First-principles data

With HSE06@PBE, we obtain for a (010) slab of ordered Cd₀.₅Zn₀.₅Te [Cm] (4.4 Å thick film) a calculated VBM–CBM gap of 2.86 eV.
Calculations on Y9Sc2InN12 [C2/m] with HSE06 yield a calculated VBM–CBM gap of 1.47 eV.